Compound  Space group  Theory  Incompressibility [GPa]  measured
tetragonal Co2TaTi  P4/mmm  DFT-r2SCAN  188  -
tetragonal ZnCu5BaP2  P4/mmm  DFT-r2SCAN  85  -
tetragonal In2Y2Sr  P4/mbm  DFT-r2SCAN  47  -
cubic AlCuRhNi  F-43m  DFT-r2SCAN  200  -
Sr8AuBi5  I-4  r2SCAN+rVV10  32  -
orthorhombic Co4Ti3Ge2Si2  Immm  DFT-r2SCAN  173  -
triclinic C24H42As2Br2Pd  P-1  r2SCAN+rVV10  12  -
Bi2Ge3Se6  R3m  r2SCAN+rVV10  32  -
tetragonal Pt6TaMg  P4/mmm  DFT-r2SCAN  238  -
Ru3Si  P4/mmm  DFT-r2SCAN  304  -
TiIr4Zn2Sn  P4/mmm  DFT-r2SCAN  233  -
monoclinic Ti2CuO5  C2/c  DFT-r2SCAN  171  -
PtAsO4  I41md  DFT-r2SCAN  203  -
Ru  P63/mmc  DFT-r2SCAN  336  Ru (hcp, P63/mmc): bulk modulus 320.8 GPa
rhombohedral Pd7Sr2  R-3m  DFT-r2SCAN  109  -
rhombohedral Mo2O3  R-3c  r2SCAN+U  196  -
orthorhombic BaI2  Pnma  r2SCAN+rVV10  24  -
trigonal Zn2Pt2MgLa  P-3m1  DFT-r2SCAN  103  -
orthorhombic AlY3Ge3  Cmcm  DFT-r2SCAN  85  -
hexagonal CuBiO2  P6_3/mmc  DFT-r2SCAN  109  -
Mn3N  Amm2  DFT-r2SCAN  102  -
trigonal Y2La7  P-31m  DFT-r2SCAN  24  -
cubic OsBaCs2O6  Fm-3m  DFT-r2SCAN  70  -
trigonal Sr2BaO3  P-3m1  DFT-r2SCAN  86  -